LiYb6Cu22 (space group Fm-3m) by DFT-r2SCAN => bulk modulus 80 GPa
RbAgHfTe3 (rubidium silver hafnium telluride) (space group Cmcm) by r2SCAN+rVV10 => bulk modulus 30 GPa
Au2Ti6N5 (gold titanium nitride) (space group R-3m) by DFT-r2SCAN => bulk modulus 226 GPa
ordered Mg0.875Cd0.125CuP (space group Pm) by DFT-r2SCAN => bulk modulus 100 GPa
intermetallic Ru2TaSn (space group I4/mmm) by DFT-r2SCAN => bulk modulus 245 GPa
Mn2AlO6 (space group Pbcn) by DFT-r2SCAN => bulk modulus 226 GPa
Co15Pt5Cu7Ge (cobalt platinum copper germanide) (space group P-3m1) by DFT-r2SCAN => bulk modulus 198 GPa
Ta2NiAl3 (space group P63/mmc) by DFT-r2SCAN => bulk modulus 183 GPa
Mg2FeIr2 (space group C2/m) by DFT-r2SCAN => bulk modulus 146 GPa
NaCaMg4Cr4Si5O20(AsO4) (space group I-4c2) by r2SCAN+U => bulk modulus 139 GPa
NiPt2S6 (space group P-31m) by r2SCAN+rVV10 => bulk modulus 47 GPa
intermetallic Sc2Pt5Al (space group Pbam) by DFT-r2SCAN => bulk modulus 194 GPa
CuScI4 (copper scandium iodide) (space group C2/m) by r2SCAN+D4 => bulk modulus 17 GPa
Ba4Y3H17 (space group R-3) by DFT-r2SCAN => bulk modulus 47 GPa
SmTa3O9 (samarium tantalum oxide) (space group Pmc21) by DFT-r2SCAN => bulk modulus 136 GPa
AgIrTe4 (space group P2/m) by r2SCAN+rVV10 => bulk modulus 45 GPa